Simulation summary

When InGaZnO4 (R3m) with Re on 11.1% of the Zn sites (1.4×10²¹ cm⁻³) (crystal with Ga and Zn in separate layers, periodic array of neutral dopants, at the undoped r2SCAN lattice, site symmetry 1, no spin-orbit coupling) is calculated with LAK on r2SCAN geometries (remark: not checked against measurements; another form is close in energy, and other methods may prefer it), the computed mean energy of the fourth-lowest majority-spin impurity band in the gap (above the valence band edge) is 2.13 eV, the computed bottom of the fourth-lowest majority-spin impurity band in the gap (above the valence band edge) is 2.08 eV, the computed top of the fourth-lowest majority-spin impurity band in the gap (above the valence band edge) is 2.19 eV, the filling of the fourth-lowest majority-spin impurity band in the gap is 100 %, the share on Re of the fourth-lowest majority-spin impurity band in the gap is 64 % and the share on Re's neighbors of the fourth-lowest majority-spin impurity band in the gap is 24 %.